Computed values

When initially bare Ir(100), after adsorbing 3.4 S per nm² (1.18 nm² cell) is calculated with r2SCAN+rVV10 (remark: this method missed its lab check on level shifts), the work function is 5.36 eV and the change in work function from the unmodified surface is -0.37 eV.

When a substrate-free layer, 2.94 nm thick, parallel to the (110) plane of tetragonal molybdenum disilicide (I4/mmm) (13 atomic layers, with 5.6 O atoms/nm² adsorbed in an ordered layer on the top face) is calculated with PBEsol on rescaled r2SCAN geometries (remark: this method missed its lab check on elements' work functions), the work function (mean of the top and bottom faces) is 4.47 eV.

When an adlayer of dmap on Al-terminated NiAl(100) (1.49 nm² cell, dmap: 1-dimethylamino-2-propoxide) is calculated with rev-vdW-DF2 (remark: a forced packing, past saturation), the work function (5.4 per nm²) is 2.75 eV, the mean Bader charge per adsorbate (5.4 per nm²) is -0.92 e, the work function (6.0 per nm²) is 3.04 eV and the mean Bader charge per adsorbate (6.0 per nm²) is -0.89 e.

When a substrate-free layer, 3.11 nm thick, parallel to the (110) plane of tetragonal copper dialuminide (I4/mcm) (29 atomic layers, both faces Al-terminated and cut 1.35 Å above the next Al layer, with 4.9 H atoms/nm² adsorbed in an ordered layer on the top face) is calculated with PBEsol on rescaled r2SCAN geometries (remark: this method missed its lab check on elements' work functions), the work function (mean of the top and bottom faces) is 4.34 eV.